Computed values

- niobium trialuminide (space group #139), H_i, energetically preferred site, H with 1 Nb and 4 Al neighbors: DFT-r2SCAN shortest H-Nb distance 1.84 Å, shortest H-Al distance 2.01 Å, distance of H from the nearest ideal Nb site 1.84 Å